Computed values

1. O vacancy with added NH near the interface of amorphous SiO2 on amorphous InGaZnO4, z = 0.3 Å into amorphous SiO2, with z = 0 at interface 1: HISS (remark: one site in one model; a metastable level in HSE06; the passivant doesn't stay bonded at the defect; includes a wider rearrangement of the stack; an unsure charge correction; the same calculation in HSE06 missed its lab check) +6/+5 trap level above the valence band edge of amorphous InGaZnO4 2.60 eV, +5/+4 trap level above the valence band edge of amorphous InGaZnO4 0.63 eV, +4/+3 trap level above the valence band edge of amorphous InGaZnO4 1.17 eV
2. N replacing O, plus added H, near the interface of an amorphous Al2O3 layer on amorphous InGaZnO4, z = 6.5 Å into amorphous InGaZnO4, with z = 0 at interface 1: r2SCAN (remark: one site in one model; a metastable level in HSE06; the glass itself may hold the carrier; the passivant doesn't stay bonded at the defect; includes a wider rearrangement of the stack; the same calculation in HSE06 missed its lab check) +3/+2 trap level above the valence band edge of amorphous InGaZnO4 1.45 eV
3. C on O's site with added H near the interface of amorphous HfO2 on amorphous InGaZnO4, 6.1 Å into the amorphous InGaZnO4 from interface 1: HSE06 (remark: one site in one model; one charge is only metastable; the passivant doesn't stay bonded at the defect; includes a wider rearrangement of the stack; an unsure charge correction; its depth differs with its charge; this method missed its lab check) +7/+5 trap level above the valence band edge of amorphous InGaZnO4 3.67 eV, +5/+4 trap level above the valence band edge of amorphous InGaZnO4 4.46 eV